Calculated properties

* O vacancy with added 2 H near the interface of amorphous Al2O3 on ZnO(11-20), d_int = 0.5 Å (in ZnO, from interface #1): HISS (remark: one site in one model; a metastable level in HSE06; the passivant doesn't stay bonded at the defect; a nearby site is lower; a lower state of another sort isn't counted; the same calculation in HSE06 missed its lab check) transition level above valence band of ZnO (+4/+3) 2.53 eV